First-principles data

Calculations on ZrNbP (space group Pnma) with DFT (r2SCAN) yield a modulus of rigidity (G) of 107 GPa and a Young's modulus of 267 GPa.
With HSE06 with spin-orbit coupling, on the junction's k-mesh, we obtain for InAsSe (space group Pnma) a calculated SOC-included band gap of the junction's host crystal of 1.24 eV.
With MPB, on r2SCAN with the gap of HSE06, we obtain for SrBe₂N₂ (space group I4/mcm) a minimum pitch between two waveguides at 1310 nm of 1870 nm.
Calculations on a (210) slab of ScPtP (space group Pnma) with DFT (r2SCAN) yield a surface energy γ of 0.98 J m-2.
Calculations on a (131) slab of ZrTa₅C₆ (space group C2/m) with DFT (r2SCAN) yield a vacuum work function of 3.39 eV.
With DFT (r2SCAN), we obtain for a (112̄2) slab of β-USi₂ (space group P6/mmm) a vacuum work function of 3.89 eV. In experiments on USi2 (phase not stated), the work function is 3 eV (thermionic emission).
With Boltzmann equation in r2SCAN+rVV10, we obtain for ordered Mg₀.₅Cd₀.₅Se (space group P4̄m2) an off-diagonal share of the lattice thermal conductivity at 300 K from r2SCAN Boltzmann transport of 0.95 %, a highest-to-lowest directional ratio of lattice thermal conductivity κl at 300 K obtained by solving the BTE with r2SCAN force constants of 1.20, a r2SCAN BTE phonon thermal conductivity κph in the direction of poorest heat conduction at 300 K of 6.00 W/m·K, an average phonon broadening relative to mode frequency at 300 K from the BTE with the r2SCAN functional of 1.24 % and a direction-averaged lattice thermal conductivity κL at 300 K from dispersion-corrected r2SCAN of 6.8 W/m·K.
Calculations on a (001) slab of CaRhSi₂ (space group Cmcm) with DFT (r2SCAN) yield a vacuum work function of 3.98 eV.
Calculations on the (001) surface of RbPO2F2 (space group Pnma) with DFT-PBEsol yield a surface energy γ of 0.09 J m-2.
With DFT (r2SCAN), we obtain for TiMo₆Ru (space group P4/mmm) a bulk modulus B of 243 GPa.
With r2SCAN+D4, we obtain for wurtzite-stannite Cu₂CdGeS₄ a magnetic moment of 0.00 μB/atom.
With DFT-PBEsol, we obtain for Co₅Ni₇ (space group Cmmm) a mean spin polarization of the phonon-limited electrical conductivity of 93 %, a maximum spin polarization of the phonon-limited current over all directions of 96 %, a magnitude of the mean phonon-limited current spin polarization of 93 % and a smallest principal value of the phonon-limited resistivity tensor at 300 K of 1.95 micro-ohm cm.